DFT results

| Formula | System | Method | Remark | d(I–Ti) [Å] | Length of the I-Co bond to the substrate [Å] | Length of the I-Si bond to the substrate [Å] | Height along the surface normal, measured from the adsorbate-free slab's topmost heavy atom [Å] |
|---|---|---|---|---|---|---|---|
| clean CoSi2(111) with the surface stacking sequence Si/Co/Si | I atom (in I3Ti; bonded to Ti, and to Co and Si of the surface) of reacted TiI4 (split into I3Ti (on Co and Si) and I (on Co and Si)), coverage 0.91 × 10¹⁴ cm⁻² | r2SCAN+rVV10 | other products may be lower | 2.99 | 2.64 | 2.77 | 2.2 |